Crystal  System  Theory  Remark  Result
clean (110) facet of Mo  inhibitor layer of chlorotrimethylsilane (bound by SiMe3Cl → SiC3H9* + Cl*), 1.54 nm² cell, 0.7 molecules per nm²  r²SCAN+rVV10  its electronic state is in doubt  Φ 4.09 eV
an adlayer of CO on Al-terminated γ-TiAl(110)  1.37 nm² cell  rev-vdW-DF2  -  φ (coverage 10.2 nm⁻²) 5.42 eV; adsorbate Bader charge, averaged over the adlayer, at 10.2 adsorbates/nm² -1.06 e; φ (coverage 13.1 nm⁻²) 5.25 eV; adsorbate Bader charge, averaged over the adlayer, at 13.1 adsorbates/nm² -0.77 e; φ (coverage 16.1 nm⁻²) 5.17 eV; adsorbate Bader charge, averaged over the adlayer, at 16.1 adsorbates/nm² -0.71 e
I adlayer on the Al-terminated RuAl(100) surface  1.07 nm² cell  rev-vdW-DF2  -  φ (coverage 3.7 nm⁻²) 4.81 eV; adsorbate Bader charge, averaged over the adlayer, at 3.7 adsorbates/nm² -0.72 e; φ (coverage 4.7 nm⁻²) 4.91 eV; adsorbate Bader charge, averaged over the adlayer, at 4.7 adsorbates/nm² -0.70 e; φ (coverage 5.6 nm⁻²) 4.94 eV; adsorbate Bader charge, averaged over the adlayer, at 5.6 adsorbates/nm² -0.69 e
Br/Al(111) with 10.9 Br atoms nm⁻² adsorbed on the originally clean surface  0.83 nm² cell  RPBE//r²SCAN+rVV10  a rebuilt layer, which a real surface needn't reach; r2SCAN+rVV10 missed its lab check on level shifts  Φ 5.40 eV; ΔWF vs. unmodified surface 1.38 eV
adlayer of IrCp on Al/Ir-terminated IrAl(110)  1.02 nm² cell  rev-vdW-DF2  -  φ (coverage 1.0 nm⁻²) 4.33 eV; adsorbate Bader charge, averaged over the adlayer, at 1.0 adsorbates/nm² -0.78 e; φ (coverage 2.0 nm⁻²) 3.75 eV; adsorbate Bader charge, averaged over the adlayer, at 2.0 adsorbates/nm² -0.52 e; φ (coverage 2.9 nm⁻²) 3.71 eV; adsorbate Bader charge, averaged over the adlayer, at 2.9 adsorbates/nm² -0.66 e
coherently strained Rh on Au(110)  2 monolayers  r²SCAN+rVV10  -  Φ 4.70 eV; shortest distance between the first layer and substrate Au atoms 2.93 Å; first-layer Bader charge per atom 0.07 e; abs(m$_s$) per atom in the topmost layer, Hirshfeld partitioning 1.38 μB; ε$_d$ − E$_F$ (top layer) -1.53 eV
coherently strained Pt on Ir(100)  3 monolayers  r²SCAN+rVV10  -  Φ 5.89 eV; shortest distance between the first layer and substrate Ir atoms 2.75 Å; first-layer Bader charge per atom -0.06 e; abs(m$_s$) per atom in the topmost layer, Hirshfeld partitioning 0.00 μB; ε$_d$ − E$_F$ (top layer) -2.28 eV
adlayer of RhCp on Rh(111)  1.57 nm² cell  rev-vdW-DF2  -  φ (coverage 5.7 nm⁻²) 4.42 eV; adsorbate Bader charge, averaged over the adlayer, at 5.7 adsorbates/nm² -0.05 e